Q: What does PBEsol+U give for monoclinic titanium orthosilicate [#5]?
A: The calculated width of the largest electronic gap close to E<sub>F</sub> is 4.159 eV and the calculated E<sub>LUMO</sub> − E<sub>HOMO</sub> is 4.159 eV.

Task: estimate the LAK result for Ge on the Ga site (site 2 of 2) in trigonal AlGaN<sub>2</sub> [#156] (1 in 8).
Answer: calculated width of the largest electronic gap close to E<sub>F</sub> 3.225 eV and calculated E<sub>LUMO</sub> − E<sub>HOMO</sub> 0.000 eV

Q: What does LDA give for Al on the Si site in beta-yttrium pyrosilicate [#12] (16.7% Al)?
A: The calculated width of the largest electronic gap close to E<sub>F</sub> is 4.631 eV and the calculated E<sub>LUMO</sub> − E<sub>HOMO</sub> is 0.028 eV.

Measurements on Al0.5In0.5N (alloy, wurtzite, P63mc) find an optical gap of 2.56 eV (film, sputtered on sapphire, degenerate n-type 10^20-10^21 cm-3, Burstein-Moss shifted).
Task: estimate the HSE06+D3(BJ) result for trigonal AlInN<sub>2</sub> [#156].
Answer: calculated width of the largest electronic gap close to E<sub>F</sub> 1.303 eV and calculated E<sub>LUMO</sub> − E<sub>HOMO</sub> 1.303 eV

Experimentally, undoped ZnLaPO (P4/nmm) has a band gap of 1.5 eV (approximate).
Task: estimate the mBJ result for a neutral vacant P site in tetragonal ZnLaPO [#129] (under -2.4% of biaxial strain in the (001) plane (on the ordered crystal's own axes), 32-atom cell).
Answer: calculated width of the largest electronic gap close to E<sub>F</sub> 0.867 eV and calculated E<sub>LUMO</sub> − E<sub>HOMO</sub> 0.000 eV

Task: estimate the PBEsol0 result for a neutral missing S atom (site 1 of 2) in K5RbS6 [No. 38] (36-atom cell).
Answer: calculated width of the largest electronic gap close to E<sub>F</sub> 3.254 eV and calculated E<sub>LUMO</sub> − E<sub>HOMO</sub> 3.254 eV

Task: estimate the r2SCAN result for Ga on the Mg site in dolomite-type CdMgC<sub>2</sub>O<sub>6</sub> (1 in 4).
Answer: calculated width of the largest electronic gap close to E<sub>F</sub> 3.901 eV and calculated E<sub>LUMO</sub> − E<sub>HOMO</sub> 0.000 eV

Task: estimate the PBE+D3(BJ) result for a neutral In vacancy (next to 1 In and 3 Se) in In2SeS [R3m] (28-atom cell).
Answer: calculated width of the largest electronic gap close to E<sub>F</sub> 0.896 eV and calculated E<sub>LUMO</sub> − E<sub>HOMO</sub> 0.000 eV

Task: estimate the mBJ result for a neutral vacant Sn site in monoclinic Sn<sub>2</sub>GeSe<sub>6</sub> [#12] (27-atom cell).
Answer: calculated width of the largest electronic gap close to E<sub>F</sub> 0.414 eV and calculated E<sub>LUMO</sub> − E<sub>HOMO</sub> 0.414 eV

Q: What does RPBE give for InGa3Se2S2 [P3m1]?
A: The calculated width of the largest electronic gap close to E<sub>F</sub> is 1.064 eV and the calculated E<sub>LUMO</sub> − E<sub>HOMO</sub> is 1.064 eV.

Q: What does B3LYP give for a neutral vacant O site (next to 1 Cu and 3 Ga) in trigonal GaInCu<sub>2</sub>O<sub>4</sub> [#164] (32-atom cell)?
A: The calculated width of the largest electronic gap close to E<sub>F</sub> is 2.302 eV and the calculated E<sub>LUMO</sub> − E<sub>HOMO</sub> is 2.302 eV.

Q: What does HSE06 give for S on the Se site in pyrite-type zinc diselenide [#205] (1 in 16)?
A: The calculated width of the largest electronic gap close to E<sub>F</sub> is 1.703 eV and the calculated E<sub>LUMO</sub> − E<sub>HOMO</sub> is 1.703 eV.

When Ga0.75Al0.25As (alloy, F-43m) is measured, the band gap is 1.81 eV (film, 300 K, direct, reflectivity).
Task: estimate the PBEsol result for orthorhombic AlGa<sub>3</sub>As<sub>4</sub> [#23] (under +0.5% of biaxial strain in the (100) plane).
Answer: calculated width of the largest electronic gap close to E<sub>F</sub> 0.673 eV and calculated E<sub>LUMO</sub> − E<sub>HOMO</sub> 0.673 eV

Task: estimate the HSE06 result for the neutral Ca self-interstitial in cubic dicalcium germanide (48-atom cell) (remark: doubtful).
Answer: calculated width of the largest electronic gap close to E<sub>F</sub> 0.484 eV

Q: What does GFN1-xTB (tight binding) give for a neutral vacant Se site (site 1 of 4) in hexagonal MoW<sub>3</sub>Se<sub>8</sub> [#187] (36-atom cell)?
A: The calculated width of the largest electronic gap close to E<sub>F</sub> is 0.461 eV and the calculated E<sub>LUMO</sub> − E<sub>HOMO</sub> is 0.461 eV.

Task: estimate the PBEsol result for Cl on the S site in rhombohedral Sr<sub>4</sub>SSe<sub>3</sub> [#166] (1 in 4).
Answer: calculated width of the largest electronic gap close to E<sub>F</sub> 2.054 eV and calculated E<sub>LUMO</sub> − E<sub>HOMO</sub> 0.000 eV